Computed values

Formula & Space group & Case & Method & Remark & Result & measured \\
\hline
BaLu$_{7}$W$_{8}$O$_{32}$ & P1 & - & r2SCAN+U & - & formation energy -2.9 eV per atom & - \\
SrRu$_{2}$As$_{2}$ & I4/mmm & (001) surface & GGA-PBEsol & - & work function 1.6 eV & - \\
Ni$_{6}$GaSi & Fm$\bar{3}$m & - & r²SCAN & - & formation energy -0.4 eV per atom & - \\
Ba$_{2}$Ru$_{3}$O$_{10}$ & C2/m & - & r²SCAN & - & largest atomic moment 1.12 μB; magnetisation 0.01 T; size of the spin polarisation at Fermi level 4 % & - \\
Sr$_{7}$Cu$_{16}$ZnO$_{24}$ & C2 & - & r2SCAN+U & - & volume 13 Å³ per atom & - \\
Be$_{2}$GeSiAs$_{4}$ & I$\bar{4}$ & $\mathrm{P_{Si}}$ & a hydrogen-like model (on r2SCAN's band mass) & a hydrogen-like estimate & defect's donor level by HSE06, below the conduction-band bottom 0.03 eV; defect's deepest level by HSE06, from the nearer band edge 0.03 eV & - \\
Ni$_{2}$Mn$_{3}$O$_{8}$ & C2/m & $\mathrm{V_{Ni}}^{0}$, Ni-rich & r2SCAN+U & - & formation energy 5.0 eV & - \\
Sc$_{2}$Mg$_{5}$In & Amm2 & - & r²SCAN & - & density 3.03 g/cm³; energy above competing phases 25 meV/atom; cohesive energy 2.53 eV/atom; states at Fermi level 0.58 per eV per atom & - \\
ScNi$_{27}$Si$_{26}$ & Pm$\bar{3}$m & (111) surface, spin-paired calculation & r²SCAN & perhaps lowered by a distortion & surface energy 0.6 J/m² & - \\
Ta$_{6}$W$_{3}$Ru & P2$_{1}$/m & - & r²SCAN & - & bulk modulus 251 GPa & - \\
Cu$_{13}$Si$_{2}$ & P$\bar{1}$ & - & RPBE & - & adsorption energy of H by RPBE -0.12 eV & - \\
Cu$_{5}$Au & Cmmm & - & r²SCAN & - & bulk modulus 161 GPa & - \\
Gd2CoGe2 & C2/m & - & r²SCAN & - & net magnetic moment 0.0 μB per atom & - \\
rhombohedral BiAlO$_{3}$ & R3c & - & HSE & - & calculated least direct gap 4.08 eV; calculated band gap with spin-orbit coupling 3.61 eV & - \\
Ni$_{2}$GeSi & P2$_{1}$/m & (011) surface, spin-paired calculation & r2SCAN+rVV10 & - & work function 4.8 eV & - \\
phosphoric anhydride (P$_{2}$O$_{5}$) & Fdd2 & spin-paired calculation & r²SCAN & - & formation energy -2.1 eV per atom & P4O10 (orthorhombic, Fdd2): formation enthalpy = -3096 kJ/mol (298 K) \\
Mg$_{4}$Al$_{3}$Cr$_{4}$AsS$_{16}$ & P2/m & - & r²SCAN & - & shear modulus 36 GPa; Young's modulus 95 GPa & - \\
Sr6NbO8 & Fm-3m & - & r²SCAN & - & volume 17 Å³ per atom & - \\
AgMgGaSe$_{3}$ & C222$_{1}$ & - & r2SCAN+rVV10 & - & shear modulus 17 GPa; Young's modulus 47 GPa & - \\
Hf$_{3}$CuGa$_{3}$ & C2/m & - & r²SCAN & - & calculated band gap 0.0 eV & - \\
MgZnTe2 & Pmn21 & - & HSE & - & calculated band gap 2.7 eV & - \\
Mg$_{2}$Ti$_{5}$C$_{3}$ & R$\bar{3}$m & - & r²SCAN & - & density 3.73 g/cm³; energy above competing phases 31 meV/atom; cohesive energy 5.61 eV/atom; states at Fermi level 0.48 per eV per atom & - \\
α-Zr2O(PO4)2 & C2/m & - & the study of doping limits (r2SCAN, against HSE06's band edges) & - & n-type doping limit below the conduction-band bottom 0.74 eV; p-type doping limit above the valence-band top 1.04 eV & - \\
Sr$_{7}$Co$_{6}$O$_{19}$ & P2/c & - & r²SCAN & the magnetic order is undecided & largest atomic moment 0.83 μB; magnetisation 0.18 T & - \\